DFT results

Within DFT (r2SCAN), In2N [P-3m1] is found to have an enthalpy of formation of 0.19 eV per atom. Mn3FeGe3 [P2] was studied in DFT (r2SCAN), where its largest site-resolved magnetic moment equals 3.62 μ_B, its saturation magnetization equals 1.41 T, its unsigned degree of spin polarisation at EF equals 16 % and its FM stabilisation energy against the most favourable competing order equals 10 meV per magnetic atom.